Computed values

Ta2Zr2C3 (C2/m, No. 12)
functional: DFT-r2SCAN
enthalpy of formation: -0.87 eV atom⁻¹

Zr8BiTe15 (Pm, No. 6)
functional: DFT-r2SCAN
enthalpy of formation: -1.00 eV atom⁻¹

Ge5As4 (Pnma, No. 62)
functional: DFT-r2SCAN
enthalpy of formation: -0.03 eV atom⁻¹

AlCrMn2 (Fm-3m, No. 225)
functional: DFT-r2SCAN
enthalpy of formation: -0.18 eV atom⁻¹

CaSnB2O6 (R-3, No. 148)
functional: DFT-r2SCAN
enthalpy of formation: -2.63 eV atom⁻¹

NbHf3O (Pm-3m, No. 221)
functional: DFT-r2SCAN
enthalpy of formation: -1.11 eV atom⁻¹

Sn2Ti3CsSb3 (P6/mmm, No. 191)
functional: r2SCAN+rVV10
enthalpy of formation: -0.43 eV atom⁻¹

GeSi2N4 (P6_3/m, No. 176)
functional: DFT-r2SCAN
enthalpy of formation: -0.89 eV atom⁻¹

NbTaTi2HfC4N (Imm2, No. 44)
functional: DFT-r2SCAN
enthalpy of formation: -1.09 eV atom⁻¹

SnS2O8 (P-3, No. 147)
functional: DFT-HSE06
enthalpy of formation: -1.37 eV atom⁻¹
observed: SnS2O8 (phase not stated): formation enthalpy -389.4 kcal/mol (298 K)

Al2MgSiC3 (Pbca, No. 61)
functional: DFT-r2SCAN
enthalpy of formation: -0.19 eV atom⁻¹

MgSiN2 (R-3m, No. 166)
functional: DFT-r2SCAN
enthalpy of formation: -1.08 eV atom⁻¹

OsCoRe2 (Cmcm, No. 63)
functional: DFT-r2SCAN
enthalpy of formation: -0.05 eV atom⁻¹

TaZrC2 (R-3m, No. 166)
functional: DFT (LDA)
enthalpy of formation: -0.86 eV atom⁻¹

HgC8F15 (P-1)
functional: rev-vdW-DF2
enthalpy of formation: -1.08 eV atom⁻¹

Cd2AgTlAs2Se6 (I-42m, No. 121)
functional: r2SCAN+rVV10
enthalpy of formation: -0.37 eV atom⁻¹